Computed values

| Crystal | Space group | Theory | Lattice parameter along the a axis [Å] | Lattice constant c [Å] | Calculated density [g cm⁻³] | Mean nearest-neighbour (NN) spacing [Å] | Minimum first-shell distance around S [Å] |
|---|---|---|---|---|---|---|---|
| CuGa2AsS2 | I-4m2, No. 119 | HSE06 hybrid DFT | 3.857 | 16.36 | 4.668 | 2.348 | 2.332 |